Compound	Space group	System	Functional	Nearest-neighbor distance averaged over all atoms [Å]	Geometric slab thickness excluding atomic radii [Å]	Minimum nearest-neighbour distance [Å]
monoclinic Ti2W	P21/m	(010) surface, slab thickness = 11.2 Å	r2SCAN	2.640	8.864	2.582